Computed values

Task: estimate the hybrid DFT (HSE06) result for an O vacancy in amorphous In2O3 (in cells of 150 atoms) (remark: a learned potential made the glass; not checked against measurements; the RPA puts such levels lower in energy; only 11 of 24 sites gave a value; leaves out sites that trap nothing; some of its traps are shallow in r2SCAN, and may ionise in a larger cell).
Answer: σ$_{sites}$ of the +2/0 transition level, both charges at a single site 0.31 eV